[HSE06 on r2SCAN geometries] amorphous In-Zn oxide (In:Zn = 2:1), In atom (bonded to 6 O; 3.80 Å from the defect) at an O vacancy (charge +2; the missing O was bonded to 3 In; nearest metals In at 2.1 Å, In at 2.5 Å, In at 2.8 Å, Zn at 3.0 Å and Zn at 3.3 Å) (remark: such values missed their lab check, which had only other elements; a learned potential made the glass; includes a lasting rearrangement of the glass; the sign means little, as η is near 1): quadrupole coupling C_Q of ¹¹⁵In = -183 MHz